PBEsol run on copper iron tin selenide (No. 42), -1.6% (100) biaxial strain finished: mean density of states in a window of roughly ±0.4 eV centred on EF = 0.418 states/eV per atom, maximum local spin moment = 3.023 μ_B
PET-OMat-S (machine-learned potential) run on Pb7S4Se3 (R-3m), +2.25% uniaxial strain along [0001] finished: total energy per atom referenced to zero strain = 1.827 meV/atom, uniaxial stress (tension positive) = 0.954 GPa
PBE run on Ni₄Si₃Ge (No. 6) finished: minimum first-shell coordination distance d_min of Si = 2.282 angstrom, maximum first-shell bond length around silicon = 2.744 angstrom
PET-OMat-S (machine-learned potential) run on ScNbSn₂ (No. 31) finished: K0 = 91 GPa
PBE0 run on ZrPtSe₄ (No. 10), ε = +3% along [100], all other strain components zero finished: computed smallest direct gap = 1.560 eV
MACE-MPA-0 (machine-learned potential) run on LaY (P3m1), +1.5% shear strain between [1-100] and [11-20] finished: total energy per atom referenced to zero strain = 0.470 meV/atom, stress in shear = 0.287 GPa
PET-OMAD-S (machine-learned potential) run on Cd₂STe (No. 156) finished: atomic volume = 29.3 Å³ per atom
r²SCAN run on Mg2Pb2Se3Te (P3m1) finished: atomic volume = 34.2 Å³ per atom